Calculated properties

According to RPBE, Y at the Σ5 (310)[001] symmetric tilt grain boundary in bcc Mo (one solute atom per 0.78 nm²) (remark: only its sign in r2SCAN was checked against measurements) has a solute-induced change in the work of separation per solute atom in the Rice-Wang model, lowest-energy site on either fracture surface (negative = embrittling) of -2.23 eV.
According to RPBE, Pd substitution for Al at the (112)[1-10] symmetric tilt GB in CuAl2 (θ phase) (areal solute density 1/0.83 nm⁻²) (remark: not checked against measurements; the fracture surfaces are metastable) has a Rice-Wang change in work of separation per solute atom, solute left in its as-cleaved position (negative if embrittling) of -0.01 eV.
At the GGA-PBEsol level, interstitial H at the coincidence interface of tetragonal MoSi2(110) with O-terminated α-quartz SiO2(0001) (solute coverage 1 atom per 1.59 nm², 9:7 coincidence cell, 19° rotation, SiO2 strained 4.4% and 4%) (remark: the same calculation in r2SCAN missed its lab check; an idealized interface, with no sites tried inside the SiO2; the partner has distorted; the conductor would break within itself first; the fracture surfaces are metastable; the bare oxygen-rich face may have a lower form) shows a solute-induced change in the work of separation per solute atom in the Rice-Wang model, solute on the MoSi2 side after fracture (negative = embrittling) of -0.06 eV.
At the GGA-PBEsol level, a Ta_Al substitutional defect at the Σ9 (221)[1-10] symmetric tilt GB in NiAl (CsCl type) (areal solute density 1/0.74 nm⁻²) (remark: not checked against measurements; the cut leaves faces that lie above the crystal's plain ones) shows a solute-induced change in the work of separation per solute atom in the Rice-Wang model, lowest-energy site on either fracture surface (negative = embrittling) of 0.09 eV.
According to r2SCAN meta-GGA, Ga at the Cu(111)/TaN(0001) coincidence interface with N-terminated WC-type TaN (solute coverage 1 atom per 0.66 nm², 4:3 coincidence cell, 30° rotation, TaN strained -0.6% and -0.6%) (remark: this method missed its lab check; an idealized interface, with no sites tried inside the TaN; the fracture surfaces are metastable) has a solute-induced change in the work of separation per solute atom in the Rice-Wang model, solute on the TaN side after fracture (negative = embrittling) of -0.42 eV and a ΔW_sep (solute on the TaN fracture surface) of -0.10 J m-2.
At the GGA-PBEsol level, Cu at the coherent Ir(111)/Ru(0001) interface (solute coverage 1 atom per 0.77 nm², 1:1 coincidence cell, 0° rotation, Ru strained 0.5% and 0.5%) (remark: the same calculation in r2SCAN missed its lab check; an idealized interface, with no sites tried inside the Ru; the conductor would break within itself first) shows a change in ideal work of separation per segregant atom, Rice-Wang thermodynamic model, segregant on the Ir fracture surface (negative if embrittling) of -0.34 eV.
At the r2SCAN meta-GGA level, substitutional S on the Si site at the Si-terminated NiSi2(111)/Ta-terminated WC-type TaN(0001) coincidence interface (solute coverage 1 atom per 0.88 nm², 7:12 coincidence cell, 10.9° rotation, TaN strained -1% and -1%) (remark: this method missed its lab check; an idealized interface, with no sites tried inside the TaN; the host has moments that may be an artifact; the conductor would break within itself first) shows a solute-induced change in the work of separation per solute atom in the Rice-Wang model, solute on the NiSi2 side after fracture (negative = embrittling) of -0.22 eV and a ΔW_sep (solute on the NiSi2 fracture surface) of -0.04 J m-2.
At the rev-vdW-DF2 level, P at the Mo(110)/bilayer graphene coincidence interface (solute coverage of one atom per 1.12 nm², surface unit cells matched 16:22, relative rotation 6.2°, -0.1% and -2.6% strain on graphene) (remark: the same calculation in r2SCAN missed its lab check; an idealized interface, with no sites tried inside the graphene) shows a Rice-Wang work-of-separation change ΔW_sep per segregated atom ending up on the exposed graphene (positive if strengthening) of 5.24 eV.
At the RPBE level, Ag at the Σ7 (321)[-111] symmetric tilt grain boundary in fcc Ir (one solute atom per 0.83 nm²) (remark: only its sign in r2SCAN was checked against measurements) shows a Rice-Wang change in work of separation per solute atom, solute left in its as-cleaved position (negative if embrittling) of -1.17 eV.
At the RPBE level, Nb at the (11-23)[1-100] symmetric tilt grain boundary in hcp Ru (one solute atom per 0.83 nm²) (remark: only its sign in r2SCAN was checked against measurements) shows a solute-induced change in the work of separation per solute atom in the Rice-Wang model, lowest-energy site on either fracture surface (negative = embrittling) of 0.29 eV.
At the GGA-PBEsol level, Zr at the Mo(110)/TaN(0001) coincidence interface with Ta-terminated WC-type TaN (solute coverage 1 atom per 1.05 nm², 15:14 coincidence cell, 0.4° rotation, TaN strained 1.4% and -0.7%) (remark: the same calculation in r2SCAN missed its lab check; an idealized interface, with no sites tried inside the TaN) shows a solute-induced change in the work of separation per solute atom in the Rice-Wang model, solute on the TaN side after fracture (negative = embrittling) of 0.27 eV.
According to GGA-PBEsol, Bi at the Σ7(111) twist GB in fcc Cu (areal solute density 1/1.16 nm⁻²) (remark: only its sign in r2SCAN was checked against measurements) has a solute-induced change in the work of separation per solute atom in the Rice-Wang model, lowest-energy site on either fracture surface (negative = embrittling) of -2.07 eV.
According to RPBE, W on a grain-boundary Al site in L12 Al3Sc (Σ11 symmetric tilt, plane (113), axis [1-10]) (areal solute density 1/1.11 nm⁻²) (remark: not checked against measurements) has a solute-induced change in the work of separation per solute atom in the Rice-Wang model, lowest-energy site on either fracture surface (negative = embrittling) of 0.25 eV.
According to GGA-PBEsol, Ge at the coincidence interface of Mo(110) with Si-terminated 3C-SiC(111) (one solute atom per 0.84 nm², matched at 6:5 surface cells, rotated by 19.5°, SiC strained by 2.3% and 0.2%) (remark: the same calculation in r2SCAN missed its lab check; an idealized interface, with no sites tried inside the SiC) has a change in ideal work of separation per segregant atom, Rice-Wang thermodynamic model, segregant on the Mo fracture surface (negative if embrittling) of -1.49 eV.
At the GGA-PBEsol level, Co at the Rh(111)/Ti(0001) coincidence interface (solute coverage 1 atom per 1.00 nm², 16:13 coincidence cell, 13.9° rotation, Ti strained 1.6% and 1.6%) (remark: the same calculation in r2SCAN missed its lab check; an idealized interface, with no sites tried inside the Ti; a lower structure may exist; the conductor would break within itself first) shows a change in ideal work of separation per segregant atom, Rice-Wang thermodynamic model, segregant on the Rh fracture surface (negative if embrittling) of -0.08 eV.
At the GGA-PBEsol level, Zr substituting for Al at the Σ3 (112)[1-10] symmetric tilt grain boundary in CsCl-type RhAl (one solute atom per 0.87 nm²) (remark: not checked against measurements) shows a solute-induced change in the work of separation per solute atom in the Rice-Wang model, lowest-energy site on either fracture surface (negative = embrittling) of -0.13 eV.
According to GGA-PBEsol, Pt-doped Rh Σ5 (210)[001] symmetric tilt grain boundary (fcc) (areal solute density 1/0.81 nm⁻²) (remark: only its sign in r2SCAN was checked against measurements) has a solute-induced change in the work of separation per solute atom in the Rice-Wang model, lowest-energy site on either fracture surface (negative = embrittling) of -0.12 eV.